DFT results

| formula | symmetry | case | method | remark | result |
|---|---|---|---|---|---|
| Cs6MgSn8 | Pa-3 | (211) facet | r2SCAN | perhaps lowered by a distortion | surface energy 0.21 J m-2 |
| Sr5GeAs2 | C2/c | - | r2SCAN | - | ΔEf -1.08 eV/atom |
| Al2WO6 | P42/mnm | spin polarisation off | r2SCAN | - | theoretical density 6.40 g/cm3; cohesion energy 6.43 eV/atom |
| B13As3 | P1 | - | HSE06 | - | theoretical minimum direct band gap 2.32 eV |